DFT results

compound & space group & system & theory & remark & isotropic hyperfine parameter a for ¹⁷O [MHz] & anisotropic part b of the ¹⁷O hyperfine interaction (A∥ = a$_{iso}$ + 2b) [MHz] \\
\hline
hafnium dioxide & Pca2$_{1}$ & Ta$_\text{Hf}$ defect, charge 0, spin 1/2, about C1 symmetry, nucleus: O with 1 Ta at 2.13 Å and 3 Hf at 2.13 to 2.23 Å, 2.13 Å from the atom with the most spin & r²SCAN on HSE06 geometries & the electron may be partly the host's own; in a test radical the isotropic part was over 25% off the all-electron value & -3.13 & -4.47 \\